| Crystal | Space group | Functional | Result |
|---|---|---|---|
| monoclinic BaAg2SiSe2S2 | C2, monoclinic | r2SCAN | refractive indices for light polarised (at θ = 63° from z and φ = 0° from x) 2.368; refractive indices for light polarised (at θ = 27° from z and φ = 180° from x) 2.514; refractive indices for light polarised (along b) 2.570 |
| MgBeSn2As4 | I-4 | r2SCAN | refractive indices for light polarised (across c) 3.312; refractive indices for light polarised (along c) 3.306 |
| orthorhombic Mg2InVN4 | Pmn2_1, orthorhombic | r2SCAN | refractive indices for light polarised (along a) 2.520; refractive indices for light polarised (along b) 2.247; refractive indices for light polarised (along c) 2.454 |
| trigonal silver dicyanamide | P3_121, trigonal | r2SCAN | refractive indices for light polarised (across c) 1.723; refractive indices for light polarised (along c) 2.364 |